## a-InGaZnO4, Zn atom (bonded to 4 O; to 5 O without the defect; 2.54 Å from the defect) at an O vacancy (charge 0; the missing O was bonded to 1 In and 3 Zn; nearest metals Zn at 1.6 Å, Zn at 1.8 Å, In at 1.9 Å, Zn at 2.5 Å and Ga at 3.3 Å)
r2SCAN results
remark: not checked against measurements; a learned potential made the glass; with the core hole its sign may differ
Zn 1s BE shift (initial state only) vs. mean Zn BE of the defect-free film: 0.36 eV
initial-state Zn 1s core-level binding energy shift relative to the same atom in the defect-free structure: 0.39 eV